First-principles data

compound & symmetry & system & method & remark & result \\
\hline
(2×1)-reconstructed Si0.5Ge0.5(100) surface with every dimer atom capped by a single Cl & - & one impact of a neutral 25 eV Ar atom, at normal incidence onto a 0 K slab, aimed 0.1 Å from the highest Si, flight line 0.64 Å from Cl (1.9 Å above the top) and 0.10 Å from Si (at the top), depth below the top host atom, heights above it negative & r2SCAN molecular dynamics & one trajectory, not a mean & total kinetic energy of the slab atoms after 43.1 fs 17.95 eV; total kinetic energy of the slab atoms after 60.6 fs 16.58 eV; total kinetic energy of the slab atoms after 129.9 fs 7.19 eV; total kinetic energy of the slab atoms after 255.3 fs 8.60 eV; total kinetic energy of the slab atoms after 381.3 fs 8.37 eV; total kinetic energy of the slab atoms after 465.3 fs 7.46 eV \\
first-order saddle point along the gas-phase oxidative-addition pathway from NiCl2 + CH4 to NiH(CH3)Cl2 & - & reaction in the triplet state & ωB97X-D3(BJ) & - & imaginary frequency magnitude 242 cm-1; total Hirshfeld charge of the reactant 1 fragment -0.17 e; net spin population (α − β) on the first reactant moiety 1.41 \\
amorphous indium gallium oxide with an atomic In:Ga ratio of 1:5 & - & O atom (bonded to 3 Ga; 3.65 Å from the defect) at interstitial H (charge +1; as a hydroxyl; nearest metals Ga at 2.4 Å, Ga at 2.5 Å, In at 2.5 Å, Ga at 2.7 Å and Ga at 3.3 Å) & HSE06 on r2SCAN geometries & such values missed their lab check; a learned potential made the glass & C_Q(¹⁷O) 5.15 MHz \\
α-quartz SiO2 & P3221 & vacancy of O next to a vacancy of O, net spin 1 μB at charge +3 and 0 μB at charge +2, in a metastable form at charge +2 & DFT-r2SCAN & one charge is never the lowest (negative U); an unsure charge correction & ΔQ (+3/+2) 10.75 amu^½ Å; maximum atomic displacement between charge states +3 and +2 1.74 Å \\
the aqueous cleavage of the Ge-Ge bond of GeH2(GeH3)-GeH3 (a cluster model of germanium) by HF2⁻ & - & 4 further explicit waters, etchant at 1 mol/L, direct path with no adduct & ωB97M-V/C-PCM//B3LYP-D4 & this method missed its lab check; the vibrations don't confirm a saddle & ΔG‡(TS2, H transfer) measured from the separated reactants at 25 °C 144.0 kJ mol⁻¹ \\
Zr & P63/mmc, #194 & Ge at a substitutional site & optB86b-vdW on r2SCAN geometries & not checked against measurements & solution energy of Ge relative to bulk Ge -1.18 eV \\
the reaction Ir(CH2CHCH2)3* → Ir(CH2CHCH2)2(CH2CHCH)* + H* on Ir(111) precovered with 3.7 NH per nm² & - & 1.61 nm² cell & harmonic transition-state theory on RPBE//rev-vdW-DF2 & counts from the reactant's rearranged layer; the top may be too high, as its layer is in a higher form than the reactant's; the search may have missed a lower arrangement of the layer; the barrier may be far too high, as the top wasn't joined to the reactant; the barrier may be too low, as DFT didn't follow the whole path; any barrier to entering the layer is left out; no saddle, as the path falls straight to the products; may be too fast, as any rise to the separated fragments isn't counted & common logarithm of the reaction probability per surface collision from the gas phase at 300 °C, layer blocking not included -25.0 \\
splitting of the Si–N linkage of Si(OSiH3)(NH2)2-NHSiH3 (a molecular model of silicon oxynitride) by the H2F3⁻ anion in aqueous media & - & 1 M etchant, 3 more waters treated explicitly, associative channel & LC-ωPBE-D3(BJ)/SMD//B3LYP-D4 & this method missed its lab check; in ωB97M-V/SMD it lies below a neighboring minimum, so is no barrier from that side & relative Gibbs energy of TS4 (hydrogen transfer, 25 °C, separated reactants taken as zero) -48.0 kJ mol⁻¹ \\
F⁻ attack on a SiF3-NHSi(CH3)3 cluster representing SiCN with Si–N bond rupture in aqueous medium & - & 1 M etchant, 3 more waters treated explicitly, associative channel & ωB97M-V/SMD//B3LYP-D4 & this method missed its lab check & ΔG(separated reactants → adduct IM3) at 25 °C -48.4 kJ mol⁻¹; Gibbs free energy of the fourth transition state (Si-N bond cleavage) relative to the separated reactants at 25 °C -21.5 kJ mol⁻¹; ΔG of the product complex vs. separated reactants (25 °C) -42.1 kJ mol⁻¹ \\
sphalerite-type ZnS(110), clean surface & - & etch step CF3I(g) → CF3 (on 1 S) + I (on 1 Zn) (CF3I breaking its C-I bond), 1.22 nm² slab cell & HSE06-D3(BJ)//r2SCAN+rVV10 & not checked against measurements & forward activation barrier starting from the adsorbed reactant 2.20 eV; saddle-point energy relative to the separated reactants 1.53 eV; reverse reaction barrier 2.61 eV; maximum energy climb along the reaction path, from any state to a later one 2.20 eV \\
ferroelectric orthorhombic (Pca2_1) Hf0.5Zr0.5O2 with 1.56% uncompensated oxygen vacancies (per O site) & - & (111) thin film, in-plane biaxial strain 0%, one Hf16Zr16O63 quasirandom supercell, homogeneous ferroelectric switching with the path passing through the tetragonal polymorph & DFT-r2SCAN & not checked against measurements & activation barrier for ferroelectric switching 59.8 meV per formula unit; energy difference between the reversed and initial states at fixed dopant positions -0.3 meV per formula unit; spontaneous polarisation along c, taken as half the switched charge 52.6 μC cm⁻² \\
substitutionally Mo-doped MgZnO2 (Pmc21, 6.25% of Mg sites, 1.3×10²¹ cm⁻³) & - & ordered alloy, periodic array of neutral dopants, at the undoped r2SCAN lattice, site symmetry 1, no spin-orbit coupling & DFT-r2SCAN & the same calculation in HSE06 missed its lab check; another form is close in energy, and other methods may prefer it & calculated change in the gap between the host-like VBM and CBM on doping -0.070 eV \\
the aqueous oxidation of the Ge-Ge bond of Ge(OGeH3)3-GeH3 (a cluster model of germanium under its native oxide) by peracetic acid & - & 3 further explicit waters, etchant at 1 mol/L, multistep oxidation & ωB97M-V/SMD//B3LYP-D4 & this method missed its lab check & complexation free energy at 25 °C (reactant complex minus separated reactants) 14.6 kJ mol⁻¹; free energy of the adduct intermediate relative to the isolated reactants at 25 °C 31.0 kJ mol⁻¹; G_rel of TS2 (Ge–O formation, Ge–Ge and O–O scission, 2 × H transfer, 25 °C, zero at isolated reactants) 105.7 kJ mol⁻¹; ΔG of the product complex vs. separated reactants (25 °C) -352.5 kJ mol⁻¹ \\
hydroxylated α-Al2O3(0001) with a bridging OH density of 15.3 nm⁻² & - & band of the umbrella of CH3 bonded to Al (the higher in wavenumber of 2 such; 4 modes per cell) at the reacting site after the step O-SiMe3* + Al2Me6 → O-Al2Me5* + SiMe4 (earlier: SiMe3(NMe2) binds at O-H and loses NMe2 as HNMe2), 1.4 nm² per periodic cell & DFT-PBEsol & not checked against measurements; the product may have lower forms & infrared band strength per cell for out-of-plane polarisation 51 km/mol \\
monoclinic HfO2 & P21/c & Y on Hf's site next to interstitial F, in its lowest form at each charge & DFT-r2SCAN & not checked against measurements & relaxation volume for q = -2, E_F at the VBM 11.9 Å³; relaxation volume in charge state -2 with the Fermi level at the conduction band minimum 10.1 Å³; slope of defect formation energy vs. (001) biaxial tensile strain, charge state -2, Fermi level at VBM -131 meV/%; dE_f/dε (uniaxial stress ∥ [100], tensile ε > 0, q = -2, E_F = E_VBM) -92 meV/% \\
bixbyite In2O3 & Ia-3 & Zn on In's site next to a vacancy of In, on the In site with 6 O neighbours at a mean 2.18 Å and the In site with 6 O neighbours at a mean 2.19 Å, net spin 0 μB at charge -2 and 1 μB at charge -3, in a metastable form at charge -2 & DFT-r2SCAN & one charge is never the lowest (negative U); a lower electronic state was found; the pair isn't bound at some charges; one vibration describes it poorly; from an extrapolated curve; such values missed their lab check & Huang–Rhys factor S for relaxation in charge state -3 from the geometry of charge state -2 120 \\
one H atom on free-standing monolayer h-BN with a six-atom hole (one ring) whose 6 rim atoms each carry one H & - & at the transition state for passing through & r2SCAN+rVV10 & a lower path may be missing; changing places with one of the sheet's atoms may be far easier; changing places with one of the sheet's atoms is probably far easier & net spin moment 1 μ_B \\
amorphous In-Ga-Zn oxide (In:Ga:Zn = 1:4:1) & - & O atom (bonded to 2 Ga and 1 Zn; 3.10 Å from the defect) at an O vacancy (charge 0; the missing O was bonded to 3 Ga; nearest metals Ga at 1.5 Å, Ga at 1.6 Å, Ga at 2.6 Å, Ga at 3.5 Å and Zn at 3.5 Å) & LAK on r2SCAN geometries & such values missed their lab check; a learned potential made the glass & C_Q(¹⁷O) 4.14 MHz \\
subsurface interstitial C under the Al-terminated γ-TiAl(110) surface & - & indices of the four-atom cell, 1.5 C atoms/nm², most stable site up to 2.15 Å deep & r2SCAN+rVV10 on rescaled rev-vdW-DF2 geometries & the same calculation in rev-vdW-DF2 missed its lab check on pure metals; the slab may have a lower magnetic state & absorption energy (μ_C = E(CH4) − 2 E(H2), gas-phase references, exothermic negative) 0.42 eV; E − E(C on surface) -0.93 eV \\
BN & F-43m & Pt on B's site, with the pure elements as reservoirs & r2SCAN with HSE06 band edges & not converged with the cell's size; not checked against measurements & formation energy (E_F = E_g/2) 13.32 eV; preferred defect charge q with the electron chemical potential at mid-gap 0.00 e \\
amorphous gallium zinc oxide with an atomic Ga:Zn ratio of 5:1 & - & Ga atom (bonded to 4 O; 3.19 Å from the defect) at an O vacancy (charge +2; the missing O was bonded to 3 Ga; nearest metals Ga at 1.8 Å, Ga at 1.9 Å, Ga at 2.6 Å, Ga at 3.2 Å and Ga at 3.3 Å) & DFT-r2SCAN & such values missed their lab check; a learned potential made the glass; includes a lasting rearrangement of the glass & nuclear quadrupole coupling constant C_Q of ⁷¹Ga 14.6 MHz; η (EFG) 0.52 \\
Hf & P63/mmc, #194 & Mn diffusion by exchange with a vacancy, on the Hf sublattice, in a pair with one Hf vacancy & PBEsol on r2SCAN geometries & not checked against measurements & migration barrier within the (001) plane 0.88 eV; upper bound on the migration barrier for three-dimensional diffusion 0.98 eV; maximum saddle-point energy of the dopant-moving jumps, with the lowest dopant–vacancy pair as zero 0.88 eV; E_b(solute–vacancy), with E_b > 0 for attraction -0.03 eV \\
isolated slab with 6 metal-atom layers built from bulk antipolar Pbca Hf0.5Zr0.5O2 in the (100) orientation & - & Miller indices referred to a 10.0 × 5.2 × 5.1 Å cell, alternating Hf and Zr planes, 2 HF adsorbed per 27 Å² cell on each surface & r2SCAN+rVV10 & not checked against measurements & σ_surf along the 5.06 Å cell vector (tension-positive convention) -1.07 N/m; in-plane surface stress normal to the 5.06 Å lattice vector (positive = tensile) -0.65 N/m; surface shear stress magnitude along the 5.06 Å cell vector 0.00 N/m \\
Ag substitutional at the Mo site of freestanding single-layer 2H-MoTe2 & - & - & r2SCAN+rVV10 & a lower bound, as the guest's own compounds aren't counted; not checked against measurements & E_f (q = 0, Mo-rich, μ_Ag = μ(fcc Ag)) 3.70 eV; E_f (q = 0, Te-rich, μ_Ag = μ(fcc Ag)) 3.04 eV \\
rhombohedral perovskite LaAlO3 & - & H interstitial complexed with the H interstitial, defect charge of 0 & DFT-r2SCAN & such values missed their lab check, which had only other elements & initial-state E_B(defective) − E_B(pristine) for La 3d, averaged over 2 atoms 2.1 Å from the defect center -0.14 eV; initial-state E_B(defective) − E_B(pristine) for Al 2p, averaged over 4 atoms 2.7 Å from the defect center 0.10 eV \\
rutile SnO2 & P42/mnm, #136 & In dopant on a Sn site complexed with an In dopant on a Sn site, charge +1, spin 3/2, about C1 symmetry, nucleus: Sn with 6 O at 2.01 to 2.17 Å, 3.79 Å from the atom with the most spin & DFT-HSE06 & a lower, rearranged state exists; a state with opposed spins is lower; the ground state is unsure & net spin within the atom's Voronoi cell -0.006 electrons; s-orbital spin population in the atom's PAW sphere -0.003 electrons; net p-electron spin within the atom's projector augmented-wave sphere -0.006 electrons; integrated d spin density inside the atomic PAW sphere -0.003 electrons; f-orbital spin population in the atom's PAW sphere 0.001 electrons \\
the gas-phase ligand exchange Pt(acac)2 + SiCl4 → Pt(acac)Cl + SiCl3OC(CH3)(CHC(CH3)(O)) & - & acac: acetylacetonate & transition-state theory with Eckart tunneling on r2SCAN-D4//ωB97X-D3(BJ) & not checked against measurements & log10 of the high-pressure-limit rate constant (cm³ molecule⁻¹ s⁻¹) at 100 °C -33.2; log10 of the high-pressure-limit rate constant (cm³ molecule⁻¹ s⁻¹) at 200 °C -29.4; log10 of the high-pressure-limit rate constant (cm³ molecule⁻¹ s⁻¹) at 300 °C -26.9; log10 of the high-pressure-limit rate constant (cm³ molecule⁻¹ s⁻¹) at 400 °C -25.2 \\
hexagonal La2O3 & P-3m1, #164 & C dopant on an O site, M_tot = 1 μ_B at q = +5, M_tot = 0 μ_B at q = +4, metastable state at q = +5 & DD-r2SCAN & it has rearranged away from the named sites; one charge is never the lowest (negative U); an unsure charge correction; such values missed their lab check & E(q = +5, R_eq of q = +4) − E(q = +5, R_eq of q = +5) 1.36 eV; Huang–Rhys factor S for relaxation in charge state +5 from the geometry of charge state +4 44; ħΩ (charge +5, +5/+4 configuration coordinate) 27 meV; E(q = +4, R_eq of q = +5) − E(q = +4, R_eq of q = +4) 1.69 eV; Huang–Rhys factor S for relaxation in charge state +4 from the geometry of charge state +5 46; ħΩ (charge +4, +5/+4 configuration coordinate) 34 meV \\
Mo(211) slab, initially bare, with S surface coverage of 16.5 atoms per square nanometre & - & reaction 1/2 S2(g) → S(surface), 0.97 nm² slab cell & rev-vdW-DF2//r2SCAN+rVV10 & r2SCAN+rVV10 missed its lab check; a rebuilt layer, which a real surface needn't reach; r2SCAN+rVV10's magnetism here may be an artefact & average reaction energy from zero to this coverage -2.48 eV; mean energy of reaction for raising the coverage from 12.4 per nm² to this value -1.42 eV \\
amorphous Al2O3 on an amorphous InGaZnO4 substrate & - & added N atom (bonded to 2 O at 1.22 to 1.23 Å and 1 Ga at 2.10 Å; 3.5 Å into the amorphous InGaZnO4 from the interface) at an O vacancy with added N (charge +5; 3.5 Å into the amorphous InGaZnO4 from the interface) in a stack & DFT-HSE06 & one small model of the interface; includes a wider rearrangement of the stack; an unsure alignment; atoms move off their sites; the defect has rebonded away from its first site & IAO-derived net atomic charge q(N) in the ground state 0.39 e \\
GaN & - & Mg dopant on a Ga site complexed with a Mg dopant on a Ga site, lowest-energy configuration for each charge state & DD-r2SCAN & the pair may not be bound; not checked against measurements & lowest principal value of the force dipole tensor at defect charge q = -2, Fermi level at the top of the valence band (positive when it dilates the crystal) 7.7 eV; intermediate principal value of the force dipole tensor (elastic dipole, positive for dilation of the crystal) in the -2 charge state, E_F at the valence band top 7.9 eV; largest principal value of the elastic dipole tensor in charge state -2 with the Fermi level at the VBM (positive for lattice expansion) 10.5 eV \\
amorphous indium gallium zinc oxide with an atomic ratio of In:Ga:Zn = 1:3:2 & - & O atom (bonded to 1 In, 1 Ga and 1 Zn at 1.88 to 2.08 Å), melt-quench model no. 8, without defects & HSE06 on r2SCAN geometries & such values missed their lab check; a learned potential made the glass & C_Q(¹⁷O) 3.02 MHz \\